First-principles data

When Mg16Co15SnGe16 in I-42m is calculated with DFT-r2SCAN, the formation energy is -0.17 eV/atom.